Calculated properties

Within LDA, Ba2TiSnO6 [P4/mmm] is found to have a calculated band gap of 1.85 eV.
orthorhombic-II hafnium oxide (+2% [010] uniaxial strain, lateral dimensions fixed) was studied in GW (G₀W₀@HSE06), where its calculated band gap equals 5.40 eV. In experiments on unstrained HfO2 (phase not stated), the band gap is 5.6 eV.
Within GW (G₀W₀@PBE), RuPt [P4/mmm] is found to have a calculated band gap of 0.00 eV.
Within r²SCAN, BaFePtP2 [F222] (-3% uniaxial strain along [110]) is found to have a calculated band gap of 0.00 eV.
C4S6 [P2_1/c, #14] was studied in HSE06+D3(BJ), where its calculated band gap equals 2.22 eV.
Within HSE06, Pb4Cd2TeSSe4 [C2, #5] ((100) biaxial strain, ε = +1.6%) is found to have a calculated band gap of 0.93 eV.
Ti4C2SnPb [P2/m, #10] was studied in HSE06, where its calculated band gap equals 0.00 eV.
AgAl2S4 [P-42m] (+1.5% biaxial strain in the (001) plane, other dimensions held) was studied in HSE06, where its calculated band gap equals 0.00 eV.
Within HSE06, CuAsN2 [Fdd2, #43] (I-4 ordering) is found to have a calculated band gap of 1.35 eV.
Within SOGGA, W2MnPtNi2 [P4mm, #99] is found to have a calculated band gap of 0.00 eV.
Within HSE06, CoAgPtNiAl4 [Pmmm, #47] (remark: doubtful: it relaxed to a cell whose proportions differ from the given one's by over 8%) is found to have a calculated band gap of 0.00 eV.
Within r²SCAN, CaSe2 [Pnnm] is found to have a calculated band gap of 1.83 eV.
PbLaAgSe3 [P2_1/m, #11] (lattice parameters set to BaLaAgSe3 values) was studied in HSE06, where its calculated band gap equals 1.76 eV.
Within HSE06, BaNa2GeSSe3 [Cm, #8] (+2% biaxial strain parallel to (001), zero out-of-plane strain) is found to have a calculated band gap of 2.82 eV.
Within HISS, SrCaIrPtSn4 [Amm2, #38] ((001) biaxial strain, ε = -1%) is found to have a calculated band gap of 0.00 eV.
Within GW (G₀W₀@PBEsol), xenon tetrafluoride (XeF4) [I4/m, #87] is found to have a calculated band gap of 7.42 eV.